| formula | case | functional | remark | result |
|---|---|---|---|---|
| sphalerite-type ZnS(110), clean surface | etch step *SH + *SH → *S + H2S(g) (H2S forming from SH and a neighbouring SH; once the site has reacted with 2 HCl), 1.22 nm² surface cell | r2SCAN+rVV10 | the path doesn't form the gaseous product; the saddle covers only a later part of the step | Bader charge of the reacting H atom at the transition state 0.24 e |
| β-Si3N4(0001) with NH2 at 6.0 × 10¹⁴ cm⁻² and NH at 6.0 × 10¹⁴ cm⁻² | reaction Ta-N-H* + TiCl4 → Ta-N-TiCl3* + HCl (next cycle's ligand exchange; following N-H* + TaCl5 → N-TaCl4* + HCl and then N-TaCl4* + NH3 → N-TaCl3(NH2)* + HCl and then N-TaCl3(NH2)* + NH3 → N-TaCl2(NH2)2* + HCl and then N-TaCl2(NH2)2* + NH3 → N-TaCl(NH2)3* + HCl and then N-TaCl(NH2)3* + NH3 → N-Ta(NH2)4* + HCl; the grafted Ta is bonded to one NH of the surface), 1.50 nm² supercell | r2SCAN+rVV10 | the saddle covers only a later part of the step; charges from the smooth valence density | Bader charge on the reacting H atom in the transition state 0.42 e; Bader charge on the reacting Ti atom in the transition state 2.08 e; Bader charge on the reacting Cl atom in the transition state -0.58 e |
| α-cristobalite SiO2(101) at a hydroxyl coverage of 4.9 nm⁻² (one OH per silanol Si) | reaction O-H* + InEt3 → O-InEt2* + C2H6 (first ligand exchange), 1.63 nm² supercell | r2SCAN+rVV10 | charges from the smooth valence density | Bader charge on the reacting H atom in the transition state 0.53 e; Bader charge on the reacting In atom in the transition state 1.27 e; Bader charge on the reacting C atom in the transition state -0.32 e |